Computed values

r2SCAN+U gives VSrF₆ (P1̄) a closest V–F contact distance of 1.81 Å and a closest Sr–F contact distance of 2.64 Å.
HSE06 hybrid DFT predicts that ScYSi₂O₇ (C2) has an electronic dielectric constant of 3.08, a refr. index of 1.75, a birefringence δ of 0.059, a reflectivity below the band gap of 0.075 and an electronic polarizability of 13.1 Å³ per formula unit.
r2SCAN meta-GGA predicts that Ta₂GaF₁₁ (Ibam) (remark: has imaginary modes) has an electronic dielectric constant of 2.36, a refr. index of 1.54, a birefringence δ of 0.040, a reflectivity below the band gap of 0.045, an electronic polarizability of 17.6 Å³ per formula unit and a highest polar longitudinal optical phonon frequency of 701 cm⁻¹.
r2SCAN meta-GGA predicts that AlInMgS₄ (I4̄) has a low-frequency dielectric constant of 7.4.
PBEsol on HSE06 bands predicts that free carriers (electrons) in 2H-gallium(II) sulfide (remark: Along at least one direction, the mobility isn't converged; The power factor isn't converged with the carriers' mesh of wavevectors) has a 300 K charge-carrier drift mobility parallel to the a-axis of 100 cm² V⁻¹ s⁻¹ and a 300 K charge-carrier drift mobility parallel to the c-axis of 89 cm² V⁻¹ s⁻¹.
r2SCAN meta-GGA predicts that ScSbSe₃ (R3m) has a n (E ⊥ c) of 3.715 and a refractive index for light polarized along the c axis of 2.985.
r2SCAN meta-GGA gives Er₂PbS₄ (Pnma) a wavenumber ν̃ of the most intense IR line of 167 cm⁻¹, an integrated molar absorption coefficient of the strongest IR band of 1237 km/mol, a sum of IR intensities of 4063 km/mol and a highest polar longitudinal optical phonon frequency of 342 cm⁻¹.
r2SCAN + spin-orbit coupling gives mobile holes (h⁺) in Ag₄K₂S₃ (C2/m) (remark: The undoped crystal's own electrons and holes change the coefficient by 10 μV/K or more up to 10¹⁹ per cm³ at 600 K and up to 10¹⁹ at 900 K, and the second set's often at heavier doping and lower temperature too. Those values hang on the gap, and on giving electrons and holes the same relaxation time. r2SCAN usually makes a gap too narrow. HSE06 gives these bands a gap of 0.88 eV) a Seebeck coefficient α for a doping density of 1e+18/cm³ at 900 K of 32 μV/K, a Seebeck coefficient α for a doping density of 1e+19/cm³ at 900 K of 212 μV/K, a Seebeck coefficient α for a doping density of 1e+20/cm³ at 900 K of 226 μV/K and a Seebeck coefficient α for a doping density of 1e+21/cm³ at 900 K of 79 μV/K.